ZnAgCuSiSTe3 in No. 1, (001) plane strained biaxially by +1.6%
functional: GGA-PBEsol
energy relative to the unstrained cell: 2.315 meV/atom
mean in-plane stress, positive in tension: 0.914 GPa

cubic boron arsenide, under +2.25% shear between [110] and [001]
functional: GGA-PBEsol
energy relative to the unstrained cell: 3.213 meV/atom
shear stress: 3.376 GPa

Al4InN2P3 in No. 160, (10-10) plane strained biaxially by +2%
functional: r²SCAN
energy relative to the unstrained cell: 8.732 meV/atom
mean in-plane stress, positive in tension: 3.940 GPa

MgV2O6 in C2/m, +1.6% biaxial strain in the (001) plane, other dimensions held
functional: r²SCAN
remark: doubtful: this method may have relaxed the cell to another structure than the given one
energy relative to the unstrained cell: 1.832 meV/atom
mean in-plane stress, positive in tension: 1.428 GPa

Zn3Se2Te in Imm2, +1.5% biaxial strain in the (001) plane
functional: SevenNet-l3i5+D3(BJ) (machine-learned potential)
energy relative to the unstrained cell: 1.620 meV/atom
mean in-plane stress, positive in tension: 0.700 GPa

Mg3BN3 (magnesium boron nitride) in No. 123, (001) plane strained biaxially by +3%
functional: LDA
energy relative to the unstrained cell: 16.27 meV/atom
mean in-plane stress, positive in tension: 7.771 GPa

AgRh2Y3 in No. 123, (001) plane strained biaxially by +1.5%
functional: PET-OMAD-S (machine-learned potential)
energy relative to the unstrained cell: 3.741 meV/atom
mean in-plane stress, positive in tension: 1.948 GPa

BeMgGe2P4 in No. 82, (001) plane strained biaxially by -3.6%
functional: r²SCAN
energy relative to the unstrained cell: 21.91 meV/atom
mean in-plane stress, positive in tension: -5.187 GPa